Calculations on the $\mathrm{Cr_{La}}$ defect in hexagonal lanthanum sesquioxide (total magnetic moment 3 μB for q = 0 and 4 μB for q = -1) with HSE06 hybrid DFT (remark: the carrier changes its orbital on the way; one vibration describes it poorly; such barriers missed their lab check, and real ones can be far lower) yield a Marcus capture barrier (electron capture at charge 0) of 0.04 eV.
Calculations on Au on Zr's site in monoclinic ZrO2 (space group P21/c) (net spin 0 μB at charge +1 and 1 μB at charge 0) with HSE06 hybrid DFT (remark: one charge is never the lowest (negative U); the carrier changes its orbital on the way; one vibration describes it poorly; from an extrapolated curve; such barriers missed their lab check, and real ones can be far lower) yield a Marcus capture barrier (electron capture at charge +1) of 0.03 eV.
With DD-r²SCAN, we obtain for the $\mathrm{Sr_{Hf}}$–$\mathrm{V_{O}}$ center in monoclinic hafnium(IV) oxide (space group P2$_1$/c) (O sublattice position coordinated by 3 Hf atoms, mean separation 2.08 Å, total spin magnetization 0 μB (charge state 0), 1 μB (charge state -1)) (remark: such barriers missed their lab check, and real ones can be far lower) a Marcus capture barrier (electron capture at charge 0) of 0.03 eV.
With HISS, we obtain for the $\mathrm{P_{Si}}$–$\mathrm{V_{C}}$ center in 4H-carborundum (kk configuration on the C and Si sublattices, M = 0 μ_B (q = +1) and 1 μ_B (q = 0), metastable structure at q = +1) (remark: the carrier changes its orbital on the way; such barriers missed their lab check, and real ones can be far lower) a Marcus capture barrier (electron capture at charge +1) of 0.22 eV and a Marcus capture barrier (hole capture at charge 0) of 1.39 eV.
Calculations on the $\mathrm{Au_{In}}$ defect in bixbyite diindium trioxide (space group Ia-3) (In sublattice position coordinated by 6 O atoms, mean separation 2.18 Å, total spin magnetization 0 μB (charge state +2), 1 μB (charge state +1)) with DD-r²SCAN (remark: one charge is never the lowest (negative U); the carrier changes its orbital on the way; such barriers missed their lab check, and real ones can be far lower) yield a Marcus capture barrier (electron capture at charge +2) of 0.03 eV.
With DD-r²SCAN, we obtain for Al on Si's site next to B on Si's site in diamond cubic Si (space group Fd-3m) (net spin 1 μB at charge -1 and 0 μB at charge -2) (remark: the pair isn't bound at some charges; from an extrapolated curve; such barriers missed their lab check, and real ones can be far lower) a Marcus capture barrier (electron capture at charge -1) of 0.59 eV, a classical capture barrier from the configuration-coordinate curves (hole capture at charge -2) of 0.49 eV and a Marcus capture barrier (hole capture at charge -2) of 0.23 eV.